Calculated properties

Bi$_{2}$CuFeO$_{6}$ (space group R3) by r²SCAN+U => magnetic moment per atom 0.30 μB per atom
LiPbBr$_{3}$ (space group Cmcm) by r²SCAN => magnetic moment per atom 0.00 μB per atom